- SnCa2Se4 (space group Cmmm, no. 65): DFT-LDA onset of strong absorption (10 per μm) 1.916 eV, reflectance at 589 nm 24.76 %, refractive index at 589 nm 2.881, extinction coefficient at 589 nm 0.505, refractive index at 193 nm 1.471, extinction coefficient at 193 nm 2.299
- In2AgAsS2 (space group I-4m2, no. 119): B3LYP computed smallest direct gap 1.063 eV
- PbRbTe2 (space group I4/mcm, no. 140): r²SCAN density of states within about 0.2 eV of the Fermi level 0.378 states/eV per atom
- Zr2NiBiP (space group P63/mmc): GGA-PBEsol volume 18.6 Å³/atom
- Sb4S3 (space group R-3m, no. 166), (0001) biaxial strain, ε = +1%: r2SCAN+rVV10 lattice constant a 4.066 Å, lattice constant c 38.84 Å, density 5.225 g/cm³, mean distance to the nearest neighbour 2.778 Å, shortest distance from S to its first shell of neighbours 2.710 Å, longest distance from S to its first shell of neighbours 2.901 Å
- AlFe4Si3 (space group P4/mmm, no. 123): r²SCAN computed band gap 0.00 eV
- MoW3Se4Te4 (space group Pm, no. 6), (001) biaxial strain, ε = -1.5%: rev-vdW-DF2 computed band gap 0.00 eV
- RuTa5 (space group Cmmm, no. 65): HISS+SOC density of states within about 0.2 eV of the Fermi level 0.617 states/eV per atom